Simulation summary

cubic PdAl2 (No. 225); DFT-r2SCAN; unit cell dimension a 5.903 Å
HfZr3S3Se5 (Cm), Y substituting for Zr (next to 2 S and 4 Se), 1 in 6; r2SCAN+D3(BJ); unit cell dimension a 24.96 Å; b-axis lattice constant 3.755 Å; cell length c 6.520 Å; average distance from the impurity site to the 6 nearest atoms 2.754 Å; change in average atomic volume 0.617 %
tetragonal CsPb2F5 (No. 139), O on the F site (O_F) (4-fold site), 1/20 substitution; DFT-r2SCAN; unit cell dimension a 4.697 Å; cell length c 14.00 Å; average distance from the impurity site to the 2 nearest atoms 2.212 Å; change in average atomic volume -0.286 %
21R-silicon carbide, Mn on the Si site (Mn_Si) (site 1 of 7), Mn doping level: 14.3%; DFT-r2SCAN; unit cell dimension a 3.082 Å; cell length c 53.47 Å; average distance from the impurity site to the 4 nearest atoms 1.951 Å; change in average atomic volume 1.367 %
monoclinic YInSe3 (No. 11); DFT-r2SCAN; unit cell dimension a 7.324 Å; b-axis lattice constant 4.182 Å; cell length c 10.71 Å; crystal density 4.721 g/cm^3; mean NN distance 2.658 Å; β angle of the conventional unit cell 109.2 degrees
NiAs-type ScTe (P63/mmc), Cd substituting for Sc, 1 in 24; DFT-r2SCAN; unit cell dimension a 4.202 Å; cell length c 6.793 Å; average distance from the impurity site to the 6 nearest atoms 3.051 Å; change in average atomic volume 1.033 %
cubic Ta3Sn (No. 223), Be on the Sn site (Be_Sn), Be doping level: 6.25%; DFT-r2SCAN; unit cell dimension a 5.282 Å; average distance from the impurity site to the 12 nearest atoms 2.835 Å; change in average atomic volume -0.740 %
monoclinic Sc6SbS4 (No. 11), Bi on the Sb site (Bi_Sb), 1/4 substitution; DFT-r2SCAN; unit cell dimension a 3.776 Å; b-axis lattice constant 18.71 Å; cell length c 6.344 Å; average distance from the impurity site to the 8 nearest atoms 3.081 Å; change in average atomic volume 0.439 %